First-principles data

When Na2MgF4 [Pbam, no. 55] is calculated with r2SCAN, the field gradient Vzz (Na) is -0.80 ×10²¹ V/m², the field gradient's asymmetry (Na) is 0.68, the quadrupole coupling size (Na) is 2.00 MHz, the highest NQR line (Na) is 1.08 MHz, the field gradient Vzz (Mg) is -1.34 ×10²¹ V/m² and the field gradient's asymmetry (Mg) is 0.96.
We ran r2SCAN on ScRu2Ga2 [P4/mbm, no. 127] (remark: elastically unstable) and found that its elastic constant (C11) is 197 GPa, its elastic constant (C12) is 230 GPa, its elastic constant (C13) is 98.1 GPa, its elastic constant (C33) is 336 GPa, its elastic constant (C44) is 89.7 GPa and its elastic constant (C66) is 42.7 GPa.
We ran r²SCAN+U on Ce3PuO8 [R-3m, no. 166] and found that its net moment is 0.33 μB per atom.
When C8H24N7Ta [C2/m, no. 12] is calculated with r²SCAN+rVV10 shifted to the HSE06 gap, the refractive index at long wavelengths is 1.79, the electronic permittivity is 3.22, the refractive index at 589 nm is 1.86, the birefringence at long wavelengths is 0.179, the birefringence at 589 nm is 0.200 and the Abbe number is 15.